magnesium zinc selenide Mg<sub>3</sub>Zn<sub>2</sub>Se<sub>5</sub> (I-4m2)
functional: r²SCAN
mass density: 4.002 g/cc
average nearest-neighbour interatomic distance: 2.510 Å
lattice parameter a: 4.117 Å
lattice constant c: 29.30 Å
average nearest-neighbor distance at the 4-coordinate Se site: 2.527 Å

BSe (boron monoselenide) (P6<sub>3</sub>/mmc)
functional: r2SCAN+rVV10
mass density: 5.597 g/cc
average nearest-neighbour interatomic distance: 2.373 Å
lattice parameter a: 3.270 Å
lattice constant c: 5.752 Å
min. NN distance for B: 2.373 Å

YSc<sub>2</sub>In<sub>3</sub> intermetallic (P4/mmm)
functional: r²SCAN
mass density: 6.114 g/cc
average nearest-neighbour interatomic distance: 3.108 Å
lattice parameter a: 3.621 Å
lattice constant c: 10.84 Å
average nearest-neighbor distance at the 14-coordinate Y site: 3.419 Å

Zn<sub>2</sub>Mn<sub>2</sub>S<sub>3</sub>Te (Pm)
functional: r²SCAN
mass density: 4.444 g/cc
average nearest-neighbour interatomic distance: 2.379 Å
lattice parameter a: 5.950 Å
lattice constant b: 3.766 Å
lattice constant c: 7.746 Å
lattice parameter β (conventional cell): 91.41 degrees

CsAlC<sub>2</sub>S<sub>5</sub>O (P1)
functional: HSE
mass density: 2.700 g/cc
average nearest-neighbour interatomic distance: 1.794 Å
lattice parameter a: 5.493 Å
lattice constant b: 5.573 Å
lattice constant c: 8.573 Å
mean shortest distance from O to any other atom: 1.264 Å

Hf<sub>6</sub>CNO (P312)
functional: r²SCAN
mass density: 13.21 g/cc
average nearest-neighbour interatomic distance: 2.250 Å
lattice parameter a: 5.608 Å
lattice constant c: 5.136 Å
average distance between N and its 6 nearest neighbours: 2.243 Å
average distance between C and its 6 nearest neighbours: 2.255 Å

MgZrAuPd intermetallic (F-43m)
functional: r²SCAN
mass density: 9.653 g/cc
average nearest-neighbour interatomic distance: 2.860 Å
lattice parameter a: 6.606 Å
average nearest-neighbor distance at the 8-coordinate Pd site: 2.860 Å

Ag<sub>2</sub>B<sub>2</sub>Se<sub>3</sub>S (P1)
functional: r²SCAN
mass density: 4.915 g/cc
average nearest-neighbour interatomic distance: 2.119 Å
lattice parameter a: 5.434 Å
lattice constant b: 6.000 Å
lattice constant c: 6.110 Å
average distance between S and its 2 nearest neighbours: 1.914 Å